DFT results

Within HSE, the complex formed by a Ca-for-Hf substitution and a C-for-O substitution in monoclinic HfO2 (charge 0, spin 1, on the O site with 3 Hf at a mean 2.08 Å, about C1 symmetry, nucleus: O with 1 C at 1.33 Å, 2 Hf at 2.11 to 2.80 Å and 1 Ca at 2.25 Å, 1.33 Å from the atom with the most spin) is found to have an isotropic ¹⁷O HFCC of -12.8 MHz, an anisotropic ¹⁷O hyperfine coupling constant b (A∥ = a + 2b) of 11.7 MHz, an electric quadrupole interaction constant eQV_zz/h of O-17 of -6.23 MHz, a η of 0.22, a Voronoi spin population of the atom of 0.272 electrons and an integrated s spin density inside the atomic PAW sphere of 0.004 electrons.